Computed values

Within hybrid DFT (HSE06), trigonal Co4Cr2O9 (P-3c1) (temperature: 300) is found to have a fractional four-phonon scattering rate Γ4/Γ_tot of heat-carrying phonons at 300 K from the HSE06 Boltzmann transport equation (BTE) of 1.1 % and a HSE06 BTE mean free path Λ50 at 50% thermal conductivity accumulation at 300 K of 144.2 nm. Within DFT (r2SCAN), monoclinic Cu2MgO4 (P2/c) is found to have a net magnetization of 0.0 μ_B/atom. Ni3MnO4 (Cmmm) was studied in r²SCAN+U, where its shear modulus G equals 96 GPa and its modulus of elasticity in tension equals 248 GPa. Within DFT (r2SCAN), a (001) slab of orthorhombic strontium metavanadate (SrV2O6) (Pnma) is found to have an ionization potential of 7.2 eV.